First-principles data

H:Si(001)-2×1, loss peak (mostly the Ge-H stretch of GeH2 bonded to two Si) in the infrared difference spectrum (after less before, reacting groups only, field normal to the surface, 20 cm-1 line width) of the step H* + H* → H2(g) (with one atom from each of two neighbouring top atoms that aren't dimerised (GeH-H and GeH-H); each site atom also has an outer H), 2.4 nm² supercell | r2SCAN+rVV10 (remark: the product may have lower forms) | ω_harm: 2128 1/cm